Computed values

Q: What does r²SCAN give for a random alloy of MgSiP1.5As0.5 (I-42d)?
A: The ΔH_f is -0.50 eV atom⁻¹.

Q: What does r²SCAN give for a random alloy of Ti0.25Re0.75 (P63/mmc) (remark: The cell didn't keep the structure that is given, since the atoms of one kind of site moved 0.42 Å together, its atoms lie 0.39 Å (rms) from their sites and it was strained by 11%, so its values are those of a distorted form)?
A: The ΔH_f is -0.19 eV atom⁻¹.